Simulation summary

r²SCANh gives LuHf2TaO8 (space group P1) (no spin) a ΔE<sub>f</sub> of -3.64 eV atom⁻¹. r²SCAN+U predicts that KMnVF<sub>6</sub> (space group #74) has a ΔE<sub>f</sub> of -3.09 eV atom⁻¹. r²SCAN+rVV10 predicts that bismuth nickelate (BiNiO<sub>3</sub>) (space group #14) has a ΔE<sub>f</sub> of -1.22 eV atom⁻¹. r²SCAN+D4 gives BiRhS (space group P213) a ΔE<sub>f</sub> of -0.52 eV atom⁻¹. r²SCAN+U predicts that NaNiO2 (space group I-42d) has a ΔE<sub>f</sub> of -1.19 eV atom⁻¹. r²SCAN+U predicts that Tl<sub>3</sub>CoCl<sub>5</sub> (space group #140) has a ΔE<sub>f</sub> of -1.16 eV atom⁻¹. HSE06 gives MgBeO<sub>2</sub> (space group #33) a ΔE<sub>f</sub> of -2.74 eV atom⁻¹. r²SCAN+rVV10 gives TlAg2AsSe4 (space group I-42m) a ΔE<sub>f</sub> of -0.17 eV atom⁻¹. r²SCAN predicts that NaMnF3 (space group P1) has a ΔE<sub>f</sub> of -2.91 eV atom⁻¹. r²SCAN predicts that MnCo (space group #166) has a ΔE<sub>f</sub> of 0.03 eV atom⁻¹. r²SCAN predicts that BaCoF<sub>6</sub> (space group #166) has a ΔE<sub>f</sub> of -2.87 eV atom⁻¹. PBE gives CsCr<sub>2</sub>NS<sub>2</sub> (space group #123) a ΔE<sub>f</sub> of -0.72 eV atom⁻¹.